Computed values

bare W(110) surface, reaction [C5H4N]* + Hf(NMe2)4 → NMe2* + [C5H4N]Hf(NMe2)3* (Hf(NMe2)4 = tetrakis(dimethylamido)hafnium) at a full inhibitor layer of pyridine (bound by pyridine → C5H4N* + ½ H2; 4.7 per nm²), less one molecule per cell,, surface cell area 1.48 nm² | rev-vdW-DF2//r²SCAN+rVV10 (remark: not checked against measurements; from a constrained structure, not a true saddle; the true top may be higher) | transition-state energy (relative to the separated reactants): 0.69 eV | activation barrier (from the adsorbed state): 1.61 eV
bare Ru(0001), reaction Ru(C6H6)(chd) → C12H13Ru* + H* (by C-H scission; Ru(C6H6)(chd) = (benzene)(1,3-cyclohexadiene)ruthenium) at a full inhibitor layer of acetylacetone (enol) (bound by Hacac → C5H7O2* + ½ H2; 2.5 per nm²), 1.57 nm² cell | r²SCAN+rVV10 (remark: not checked against measurements; an unconfirmed saddle; the inhibitors move aside, over an unknown barrier) | transition-state energy (relative to the separated reactants): 0.40 eV | activation barrier (from the adsorbed state): 1.28 eV | shift of the transition-state energy by the inhibitor (inhibited less uninhibited surface, each at its best site): 3.52 eV
a-SiO$_2$ with a surface OH coverage of 4.1 per nm², reaction [C2H3O2]* + AlMe3 → Me* + [C2H3O2]AlMe2 (AlMe3 = trimethylaluminium) at a full inhibitor layer of acetic acid (bound by AcOH + OH* → C2H3O2* + H2O; 3.4 per nm²), less one molecule per cell,, surface cell area 1.45 nm² | rev-vdW-DF2//r²SCAN+rVV10 (remark: not checked against measurements; from a constrained structure, not a true saddle; one patch of a glass that a learned potential made; the slab has a lower form) | transition-state energy (relative to the separated reactants): 0.13 eV | activation barrier (from the adsorbed state): 1.09 eV
bare Mo(110) surface, reaction MoOCl4 → MoCl4* + O* at a full inhibitor layer of aniline (bound by aniline → C6H6N* + ½ H2; 2.6 per nm²), surface cell area 1.54 nm² | r²SCAN+rVV10 (remark: not checked against measurements; from a constrained structure, not a true saddle) | transition-state energy (relative to the separated reactants): -1.28 eV | shift of the transition-state energy by the inhibitor (inhibited less uninhibited surface, each at its best site): 5.00 eV
a-Al$_2$O$_3$ with a surface OH coverage of 7.2 per nm², reaction [C6H13S]* + MoCl5 → Cl* + [C6H13S]MoCl4 at a full inhibitor layer of hexanethiol (bound by HexSH + OH* → C6H13S* + H2O; 4.5 per nm²), less one molecule per cell,, surface cell area 1.11 nm² | optB88-vdW//r²SCAN+rVV10 (remark: not checked against measurements; a higher saddle may lie on the way; from a constrained structure, not a true saddle; one patch of a glass that a learned potential made; the products lie above the transition state; the slab has a lower form; the top may be a constrained point on the way into the layer) | transition-state energy (relative to the separated reactants): -0.90 eV
amorphous Si3N4 with 4.3 NH2 and 4.3 NH per nm², reaction [C2H3O2]* + Ru(dmbd)(CO)3 → [C2H3O2]Ru(dmbd)(CO)2* + CO (Ru(dmbd)(CO)3 = tricarbonyl(2,3-dimethylbutadiene)ruthenium) at a full inhibitor layer of acetic acid (bound by AcOH + NH2* → C2H3O2* + NH3; 4.3 per nm²), 1.16 nm² cell | ωB97M-V//r²SCAN+rVV10 (remark: not checked against measurements; from a constrained structure, not a true saddle; its edge-sharing tetrahedra may be unusually reactive; one patch of a glass that a learned potential made; the slab has a lower form; the true top may be higher) | transition-state energy (relative to the separated reactants): 1.07 eV | activation barrier (from the adsorbed state): 1.87 eV
amorphous WO3 with 4.1 OH per nm² (a model of tungsten's native oxide), reaction Ru(cymene)(chd) → Ru(cymene)* + chd (Ru(cymene)(chd) = (1,3-cyclohexadiene)(p-cymene)ruthenium), 1.46 nm² cell | rev-vdW-DF2//r²SCAN+rVV10 (remark: r2SCAN+rVV10 missed its lab check on barriers; a lower path may exist; from a constrained structure, not a true saddle; one patch of a glass that a learned potential made) | transition-state energy (relative to the separated reactants): 0.90 eV
amorphous HfO2 with 6.7 OH per nm², reaction O-H* + MoO2Cl2 → O-MoO2Cl* + HCl at a full inhibitor layer of ethanol (bound by EtOH + OH* → C2H5O* + H2O; 5.9 per nm²), 1.19 nm² cell | rev-vdW-DF2//r²SCAN+rVV10 (remark: not checked against measurements; a surface atom is drawn up, over an unknown barrier; from a constrained structure, not a true saddle; one patch of a glass that a learned potential made; the true top may be higher) | transition-state energy (relative to the separated reactants): 0.63 eV | activation barrier (from the adsorbed state): 1.10 eV | shift of the transition-state energy by the inhibitor (inhibited less uninhibited surface, each at its best site): 1.43 eV
bare Cu(111) surface, reaction HfCp(NMe2)3 → C11H22HfN3* + H* (by C-H scission; HfCp(NMe2)3 = (cyclopentadienyl)tris(dimethylamido)hafnium) at a full inhibitor layer of CF3COOH (bound by CF3COOH → C2O2F3* + ½ H2; 6.1 per nm²), less one molecule per cell,, surface cell area 1.48 nm² | r²SCAN+rVV10 (remark: not checked against measurements; an unconfirmed saddle; the inhibitors move aside, over an unknown barrier) | transition-state energy (relative to the separated reactants): -0.06 eV | shift of the transition-state energy by the inhibitor (inhibited less uninhibited surface, each at its best site): 0.58 eV
bare TiN(100), reaction MoCl5 → MoCl4* + Cl* at a full inhibitor layer of benzenethiol (bound by PhSH → C6H5S* + ½ H2; 2.8 per nm²), less one molecule per cell,, 1.78 nm² cell | r²SCAN+rVV10 (remark: not checked against measurements; an unconfirmed saddle; the inhibitors move aside, over an unknown barrier) | transition-state energy (relative to the separated reactants): -4.22 eV | activation barrier (from the adsorbed state): 1.21 eV | shift of the transition-state energy by the inhibitor (inhibited less uninhibited surface, each at its best site): 1.41 eV
hydroxylated anatase TiO$_2$(001) with 4.7 terminal OH/nm², reaction O-H* + TiCl4 → O-TiCl3* + HCl (first ligand exchange), 1.28 nm² supercell | ωB97M-V//r²SCAN+rVV10 (remark: r2SCAN+rVV10 missed its lab check on barriers; other bonds change too) | transition-state energy (relative to the separated reactants): -0.54 eV | reverse barrier (from the adsorbed products): 0.12 eV